The (010) surface of Li3SbNi2O6 [C2/m] (4.5 Å film) was studied in hybrid DFT (HSE06), where its surface energy equals 1.36 J/m².
Within vdW-DF-C09, the (112̄0) surface of rhombohedral Sc₄Au₂AgGa [R3̄m] (film thickness 11.9 Å) (remark: doubtful: it includes the strain energy of another functional's geometry) is found to have a surface energy of 1.58 J/m².
The (100) surface of tetragonal ordered In₀.₈Al₀.₂P₀.₆Sb₀.₄ [I4̄m2] (film thickness 4.3 Å) was studied in hybrid DFT (HSE06), where its surface energy equals 0.47 J/m².
Within mBEEF, the (001) surface of tetragonal CaZrP [P4/nmm] (film thickness 7.7 Å) (remark: doubtful: it includes the strain energy of another functional's geometry) is found to have a surface energy of 0.46 J/m².
The (110) surface of orthorhombic BeZnS₂ [Pmn2₁] (film thickness 9.7 Å) was studied in rev-vdW-DF2+U (remark: doubtful: it includes the strain energy of another functional's geometry), where its surface energy equals 1.28 J/m².
Within PET-MAD-S 1.6 (machine-learned potential), the (010) surface of monoclinic IrSnSe [P2₁/c] (film thickness 9.5 Å) is found to have a surface energy of 1.07 J/m².
Within optB88-vdW, the (100) surface of tetragonal Ni₂CuAl [I4̄m2] (film thickness 5.3 Å) (remark: doubtful: it includes the strain energy of another functional's geometry) is found to have a surface energy of 2.24 J/m².
The (100) surface of tetragonal LaFeSn₃ [I4mm] (film thickness 9.3 Å) was studied in DFT-PBEsol, where its surface energy equals 0.97 J/m².
The (001) surface of monoclinic InTeS [P2₁/c] (film thickness 13.2 Å) was studied in hybrid DFT (HSE06) (remark: doubtful: it includes the strain energy of another functional's geometry), where its surface energy equals 0.18 J/m².
The (110) surface of TaPt [P4/nmm] (9.4 Å film) was studied in SCAN+rVV10 (remark: doubtful: it includes the strain energy of another functional's geometry), where its surface energy equals 2.41 J/m².
Within DFT (r2SCAN), the (10-10) surface of Rb2CdSnCl6 [R-3] (4.4 Å film) is found to have a surface energy of 0.12 J/m².
Within SevenNet-0 (machine-learned potential), the (11-20) surface of NbIrCo [P63/mmc] (8.4 Å film) is found to have a surface energy of 1.41 J/m².
Within PET-OMat-S (machine-learned potential), the (101̄0) surface of hexagonal TiCoGe [P6₃mc] (film thickness 10.3 Å) is found to have a surface energy of 2.14 J/m².
Within DFT (LDA), the (001) surface of tetragonal Ir₂Rh [I4₁/amd] (film thickness 5.7 Å) (remark: doubtful: it includes the strain energy of another functional's geometry) is found to have a surface energy of 3.26 J/m².
Within DFT (r2SCAN), the (010) surface of monoclinic In₃Se₂S₂ [C2/m] (film thickness 7.7 Å) is found to have a surface energy of 0.24 J/m².
Within CHGNet 0.3.0 (machine-learned potential), the (100) surface of tetragonal U₂Ir₂In [P4/mbm] (film thickness 3.8 Å) is found to have a surface energy of 1.06 J/m².
The (110) surface of MgSc3Ru2 [P4/mmm] (4.5 Å film) was studied in hybrid DFT (HSE06) (remark: doubtful: it includes the strain energy of another functional's geometry), where its surface energy equals 1.66 J/m².
Within PET-OMat-S (machine-learned potential), the (101̄0) surface of hexagonal Sr₂Pt₃Zn₆ [P6̄2m] (film thickness 20.0 Å) is found to have a surface energy of 0.74 J/m².
Within DFT (LDA), the (001) surface of Ca2SiO4 [C2/c] (8.9 Å film) (remark: doubtful: it includes the strain energy of another functional's geometry) is found to have a surface energy of 0.96 J/m².
Within DFT (r2SCAN), the (010) surface of triclinic HfZr₃Nb [P1̄] (film thickness 7.0 Å) is found to have a surface energy of 1.66 J/m².
The (001) surface of tetragonal AlP (aluminum phosphide) [P4₂/mnm] (film thickness 7.8 Å) was studied in hybrid DFT (HSE06), where its surface energy equals 0.91 J/m².
The (100) surface of monoclinic Mg₂Ir₃Zn₆ [C2/m] (film thickness 8.6 Å) was studied in DFT (r2SCAN), where its surface energy equals 1.51 J/m².
The (110) surface of tetragonal MnCoGa [I4mm] (film thickness 8.3 Å) was studied in DFT (r2SCAN), where its surface energy equals 1.55 J/m².
The (110) surface of In2SnSe [I-42d] (4.5 Å film) was studied in DFT (r2SCAN), where its surface energy equals 0.32 J/m².